At the DFT (PBEsol) level, the (010) face of In2GaAl2As5 [Cm] (film 4.1 angstroms in thickness) shows a surface energy of 0.5 J/m2.
At the PET-OMAD-S (machine-learned potential) level, the (11-20) face of ordered Mg0.5Hg0.5Te [R3m] (film 6.9 angstroms in thickness) shows a surface energy of 0.3 J/m2.
At the DFT (PBEsol) level, the (10-11) face of GST124 (GeSb2Te4) [R-3m] (film 3.7 angstroms in thickness) shows a surface energy of 0.4 J/m2.
According to DFT (PBEsol), the (110) surface of MnFePdNi [P4mm] (3.8 Å film) has a surface energy of 2.1 J/m2.
According to PET-OMAD-S (machine-learned potential), the (110) face of LiPd2Sn [Fm-3m] (film 6.7 angstroms in thickness) has a surface energy of 0.9 J/m2.
At the DFT (PBE) level, the (010) surface of Ge2SiN4 [P21/m] (7.6 Å film) (remark: doubtful: it includes the strain energy of another functional's geometry) shows a surface energy of 2.2 J/m2.
At the PET-OMat-S (machine-learned potential) level, the (11-20) surface of CdSiAs2 [R3m] (4.2 Å film) shows a surface energy of 0.2 J/m2.
According to PET-OMat-S (machine-learned potential), the (100) face of D022 titanium trialuminide (film 3.8 angstroms in thickness) has a surface energy of 1.6 J/m2.